First-principles data

When a neutral oxygen vacancy (next to 1 Sc and 1 Ti) in Ba$_3$ScTi$_2$O$_9$ (P$\bar{3}$m1) (simulation box of 30 atoms) is calculated with vdW-DF-C09 (remark: doubtful), the net magnetic moment of the simulation cell (spin only) is 0.000 Bohr magnetons.
When the (110) surface of wolframite-type ScNbO4 (P2/c) (11.0 Å film) is calculated with DFT-HSE06, the avg. NN distance r$_{NN}$ is 1.891 Å, the distance between the top and bottom atomic planes of the slab is 9.707 Å and the shortest interatomic distance is 1.829 Å.
When SrAuSbSe$_3$ (P2$_1$/m) is calculated with DFT-PBEsol, the lowest optical phonon frequency at Γ (imaginary shown as negative) is 27.25 cm⁻¹.
When a neutral S vacancy in Zn5S2SeTe2 (I-4m2) (30-atom cell) is calculated with DFT-HSE06, the calculated widest DOS gap near the Fermi level E$_F$ is 2.296 eV and the calculated highest occupied to lowest unoccupied eigenvalue gap is 2.296 eV.
We ran DFT-PBEsol on Hf$_4$RhPd (Cmmm) and found that its Debye temperature Θ$_D$ from the average sound velocity is 275.0 K.
When BaLaBi (I4/mmm) is calculated with MACE-MPA-0 (machine-learned potential), the Hill shear modulus is 15.11 GPa, the isotropic Young's modulus in the Voigt–Reuss–Hill (VRH) scheme is 38.06 GPa, the stiffness matrix element C11 is 41.36 GPa, the stiffness matrix element C12 is 16.93 GPa, the stiffness matrix element C13 is 17.22 GPa and the stiffness matrix element C33 is 53.54 GPa.
When gallium replacing palladium (site 1 of 4) in Pd$_{20}$Te$_7$ (R$\bar{3}$) (substitution level 1/20) is calculated with r2SCAN+SOC (remark: doubtful: it includes the strain energy of another functional's geometry), the substitutional energy is -0.30 eV.
When the (110) surface plane of barium vanadium trisulfide (C222$_1$) (17.2 Å thick) is calculated with DFT-r2SCAN, the avg. NN distance r$_{NN}$ is 2.429 Å, the distance between the top and bottom atomic planes of the slab is 16.52 Å and the shortest interatomic distance is 2.109 Å.
When BaRhPt$_2$Ga$_4$ (R$\bar{3}$m) is calculated with DFT-PBEsol, the mean density of states in a window of roughly ±0.4 eV centred on E$_F$ is 0.414 states/eV per atom.
We ran DFT-HSE06 on the (001) surface of marcasite-type NiSe2 (Pnnm) (3.6 Å film) (remark: doubtful) and found that its calculated E$_g$^dir is 1.566 eV.
When the (110) surface plane of La$_8$Zn (I4/mmm) (15.1 Å thick) is calculated with DFT-PBEsol, the calculated energy gap is 0.00 eV.
We ran DFT-r2SCAN on Y5Ir2Sb (Fmmm) and found that its mean density of states in a window of roughly ±0.4 eV centred on E$_F$ is 0.800 states/eV per atom.